Computed values

K5RbBr6 (space group C2/m) / r²SCAN+rVV10 / average QTAIM atomic volume of Rb 28.6 Å³ / average QTAIM atomic volume of K 22.1 Å³ / average QTAIM atomic volume of Br 48.3 Å³